Calculated properties

Calculations on orthorhombic C3H8CoN2O6 (space group P212121, No. 19) with DFT-HSE06 yield a calculated least direct gap of 4.84 eV. Calculations on monoclinic TlRbCs2Cl4 (space group P2/m, No. 10) with DFT-HSE06 yield a calculated least direct gap of 5.10 eV, a calculated band gap with spin-orbit coupling of 4.72 eV and a calculated least direct gap with spin-orbit coupling of 4.85 eV. Calculations on orthorhombic diselenium dibromide (space group Aea2, No. 41) with r²SCAN+rVV10 yield a calculated least direct gap of 1.86 eV. Calculations on tetragonal Bi2EuCa3O (space group I4mm, No. 107) with r²SCAN+rVV10 yield a calculated least direct gap of 0.14 eV and a calculated band gap with spin-orbit coupling of 0.00 eV. Calculations on rhombohedral Ga2HgSe2 (space group R-3m, No. 166) with GW (G0W0@r²SCAN) yield a calculated least direct gap of 2.23 eV, a quasiparticle weight at valence top of 0.78, a quasiparticle weight at conduction bottom of 0.80, a calculated band gap with spin-orbit coupling of 2.20 eV and a calculated least direct gap with spin-orbit coupling of 2.20 eV. With DFT-HSE06, we obtain for monoclinic Pd2CaF6 (space group C2/c, No. 15) a calculated least direct gap of 2.73 eV and a calculated band gap with spin-orbit coupling of 2.70 eV. With DFT-HSE06, we obtain for monoclinic PdNa2O3 (space group C2/m, No. 12) a calculated least direct gap of 2.97 eV and a calculated band gap with spin-orbit coupling of 2.75 eV. Calculations on Li3Ge2Cl7 (space group Cmc21) with DFT-r2SCAN yield a calculated least direct gap of 3.90 eV. With DFT-HSE06, we obtain for monoclinic MgGeSe3 (space group P21/m, No. 11) a calculated least direct gap of 1.38 eV and a calculated band gap with spin-orbit coupling of 1.37 eV. With DFT-r2SCAN, we obtain for monoclinic calcium orthotellurate (space group P21/c, No. 14) a calculated least direct gap of 4.61 eV and a calculated band gap with spin-orbit coupling of 4.35 eV. With r²SCAN+rVV10, we obtain for tetragonal SnRb2Br2Cl2 (space group I4/mmm, No. 139) a calculated least direct gap of 1.54 eV and a calculated band gap with spin-orbit coupling of 1.36 eV. With DFT-HSE06, we obtain for orthorhombic ZnEuNa2Sb2 (space group Pmc21, No. 26) a calculated least direct gap of 0.26 eV. With DFT-HSE06, we obtain for orthorhombic SrP6N12H4 (space group Fmm2, No. 42) a calculated least direct gap of 6.23 eV and a calculated band gap with spin-orbit coupling of 6.02 eV. Calculations on triclinic zinc orthoborate (space group P-1, No. 2) with DFT-HSE06 yield a calculated least direct gap of 4.95 eV and a calculated band gap with spin-orbit coupling of 4.85 eV. Calculations on SrYAuTe2Se (space group Cmcm) with DFT-HSE06 yield a calculated least direct gap of 1.47 eV, a calculated band gap with spin-orbit coupling of 1.25 eV and a calculated least direct gap with spin-orbit coupling of 1.32 eV. With r²SCAN+rVV10, we obtain for tetragonal BiBaK2H (space group P4/mmm, No. 123) a calculated least direct gap of 0.94 eV and a calculated band gap with spin-orbit coupling of 0.22 eV.